[r²SCAN] Zr4AlC2 (Cmcm): calculated bandgap = 0.00 eV
[HSE06] CaGeO3 (C2/c): calculated bandgap = 4.95 eV
[HSE06] Na2MgSn2S6 (C2/m): calculated bandgap = 2.65 eV
[HSE06] SrPbO2 (P21/m): calculated bandgap = 3.21 eV